Task: estimate the SevenNet-0 (machine-learned potential) result for F_O (4-fold site) in HfO₂ (hafnium oxide) (Pca2₁, No. 29) (1 in 16).
Answer: substitution energy 1.36 eV

Task: estimate the MACE-MPA-0 (machine-learned potential) result for S_N in C3 N1 Ti4 (Pm-3m, No. 221) (1 in 4).
Answer: substitution energy 1.53 eV

Task: estimate the SevenNet-l3i5 (machine-learned potential) result for Mn_Nb in Al1 Co1 Nb1 (I4mm, No. 107) (1 in 9).
Answer: substitution energy 0.13 eV

Task: estimate the HSE06 result for Cd_Zn in Mg2 O3 Zn1 (P4/mmm, No. 123) (1 in 8) (remark: doubtful: it includes the strain energy of another functional's geometry).
Answer: substitution energy 1.65 eV

Q: What does MS-PBEl give for In_Ag in Ag4 Mg1 Y3 (P4/mmm, No. 123) (1 in 16) (remark: doubtful: it includes the strain energy of another functional's geometry)?
A: The substitution energy is -0.42 eV.

Task: estimate the SevenNet-0 (machine-learned potential) result for Bi substituting for Sb in CuSbS (Pnma) (1 in 8).
Answer: substitution energy 0.07 eV

Q: What does GAM give for Cr_Nb in ferroelectric lithium niobate (R3c, No. 161) (1 in 8)?
A: The substitution energy is 4.29 eV.

Q: What does PBEsol give for Cl_S in S1 Se3 Zn4 (P-43m, No. 215) (1 in 4)?
A: The substitution energy is 1.46 eV.

Task: estimate the PET-OMat-S (machine-learned potential) result for Te_Sb in Ga3 N1 P1 Sb1 (C2, No. 5) (1 in 5).
Answer: substitution energy -0.23 eV

Task: estimate the MACE-MPA-0 (machine-learned potential) result for Cl_S in Al2 S1 Se2 (I4₁md, No. 109) (1 in 6).
Answer: substitution energy -0.02 eV

Q: What does PBEsol give for Cl_Te (site 3 of 3) in Ag2 Al1 Te3 (Cc, No. 9) (1 in 18)?
A: The substitution energy is -1.14 eV.

Task: estimate the PBEsol result for W substituting for Mo in Hf2MoPd (P4/mmm) (1 in 8).
Answer: substitution energy 0.38 eV